{"compound": "amorphous HfO2 with 6.7 OH per nm²", "system": "reaction O-H* + Hf(OtBu)4 → O-Hf(OtBu)3* + tBuOH (Hf(OtBu)4 = tetrakis(tert-butoxo)hafnium) at a full inhibitor layer of (dimethylamino)trimethylsilane (bound by SiMe3(NMe2) + H* → SiC3H9* + C2H7N; 2.5 per nm²), 1.19 nm² cell, gas at 10 Pa", "method": "transition-state theory on r2SCAN+rVV10", "remark": "not checked against measurements; a surface atom is drawn up, over an unknown barrier; crowded by its periodic images; from a constrained structure, not a true saddle; one patch of a glass that a learned potential made; the top may be a constrained point on the way into the layer; with estimated vibrations", "Arrhenius activation energy of the reaction from the adsorbed state (250 °C) [eV]": 1.35, "log10 of the prefactor of the reaction from the adsorbed state in s⁻¹ (250 °C)": 8.8, "log10 of the rate constant of the reaction from the adsorbed state in s⁻¹ (250 °C)": -4.2}
{"compound": "low quartz (SiO2)", "system": "rhenium at the silicon position (Re_Si)", "method": "DD-RSH-CAM", "zero phonon line (hole capture at charge 0) [eV]": 5.76, "relaxation energy (hole capture at charge 0) [eV]": 1.51, "mean phonon energy (hole capture at charge 0) [meV]": 89, "lower bound on the Huang Rhys factor (hole capture at charge 0)": 16.9, "classical barrier to nonradiative capture (hole capture at charge 0) [eV]": 2.97, "emission peak if radiative (hole capture at charge 0) [eV]": 4.24}